* NiSbTe [Pmn2₁, No. 31]: PET-OMat-S (machine-learned potential) G_Hill 33.86 GPa, polycrystalline Young's modulus (Hill) 88.88 GPa, Hill-averaged Poisson ratio 0.313, speed of sound (longitudinal, polycrystalline) 4.028 km s⁻¹, transverse elastic wave velocity in the polycrystal 2.103 km s⁻¹, θ_D from elastic constants 249.0 K
* CaAlAsO [P63mc]: PET-MAD-S 1.6+D3(BJ) (machine-learned potential) G_Hill 48.00 GPa, polycrystalline Young's modulus (Hill) 119.0 GPa, C11 148.3 GPa, C12 48.62 GPa, C13 43.91 GPa, C33 120.9 GPa
* Al2InGaPSb3 [Amm2]: GGA-PBEsol G_Hill 26.46 GPa, polycrystalline Young's modulus (Hill) 68.01 GPa, highest phonon frequency at q = 0 for the cell used in the calculation 355.5 cm^-1, enthalpy of mixing ΔH_mix from the Amm2 end members In₃GaPSb₃ and Al₃GaPSb₃ 17.65 meV/atom, Hill-averaged Poisson ratio 0.285, estimated Vickers hardness (empirical correlation) 3.995 GPa
* In₃Al₃NP₅ [P3m1, No. 156]: N12 G_Hill 42.77 GPa, polycrystalline Young's modulus (Hill) 110.1 GPa, C11 149.5 GPa, C12 56.74 GPa, C13 48.74 GPa, C33 171.0 GPa